DFT results

Compound	System	Functional	Remark	per-cell infrared absorption intensity for light polarized normal to the surface [km/mol]
(101)-oriented alpha-cristobalite SiO₂ with 4.9 Q3 Si-OH surface sites per nm²	band of the Hf-O stretch of OH bonded to Hf and Ti (mixed with the Hf-O stretch of O bonded to Hf and Ti; skeletal bend at Ti bonded to three Cl and two O; one mode per cell) at the reacting site after the step Hf-O-H* + TiCl4 → Hf-O-TiCl3* + HCl (earlier: HfCl4 binds at O-H and loses Cl as HCl, then H2O replaces the grafted group's Cl with OH, releasing HCl (three times)), simulation cell of 1.6 nm²	rev-vdW-DF2	not checked against measurements; the product may have lower forms	4.6